First-principles data

Formula	Symmetry	Case	Method	Remark	Result
AgSn3SbTe5	R3m, #160	-	r²SCAN+rVV10	-	calculated band gap 0.1 eV
manganese tantalum niobium oxide MnTaNbO6	P4_2nm, #102	-	r²SCAN+U	-	formation energy -2.9 eV atom⁻¹
lead aluminum oxide PbAl2O4	P1, #1	-	PBE	-	formation energy -2.4 eV atom⁻¹
Ba3SnSe3Cl2	P63/mcm	-	r²SCAN+rVV10	-	formation energy -2.1 eV atom⁻¹
lutetium gold telluride LuAuTe2	P3m1, #156	-	r²SCAN+rVV10	-	volume per atom 30 Å^3/atom
Ti2CO	P4/mmm, #123	NM calculation	PBE	-	formation energy -1.7 eV atom⁻¹
iron molybdenum oxide FeMoO4	I-4m2, #119	-	r²SCAN+U	-	volume per atom 26 Å^3/atom
defect chalcopyrite CdIn2Te4	I-4	-	HSEsol	-	formation energy -0.5 eV atom⁻¹
cesium silver fluoride CsAgF5	P4/mmm, #123	-	r2SCAN	-	formation energy -1.7 eV atom⁻¹
rubidium beryllium vanadium oxide RbBeVO4	F-43m, #216	-	r2SCAN	-	volume per atom 16 Å^3/atom
Rh2VGa intermetallic	Fm-3m, #225	-	PBE	-	magnetic moment per atom 0.4 μB per atom
MgBrF	Cm, #8	-	r²SCAN+rVV10	-	density 3.45 g/cc; cohesive energy 3.93 eV atom⁻¹
scandium iron rhodium germanide ScFeRhGe	F-43m, #216	NM calculation	r2SCAN	-	shear modulus μ 100 GPa; elastic modulus 255 GPa
silver bismuth telluride AgBiTe2	P3m1, #156	-	r²SCAN+rVV10	-	shear modulus μ 14 GPa; elastic modulus 37 GPa
AgBi2VO6	Cc	-	r2SCAN	-	compression modulus 54 GPa
Li4Sn intermetallic	R-3m, #166	-	the RPA on formation and cohesion (on PBEsol's orbitals)	from white Sn	formation energy in the random phase approximation -0.38 eV atom⁻¹